Computed values

crystal & system & method & remark & +2/0 trap level above the Al$_{0.25}$Ga$_{0.75}$N valence band edge [eV] \\
\hline
O on N's site with added H near the interface of Si3N4 on the polar faces of Al0.25Ga0.75N & 4.1 Å into the Al0.25Ga0.75N from interface 1, the metal face, (0001), of Al0.25Ga0.75N against Si3N4 & r2SCAN meta-GGA & one site in one model; the passivant doesn't stay bonded at the defect; its depth differs with its charge; the same calculation in HSE06 missed its lab check & 1.59 \\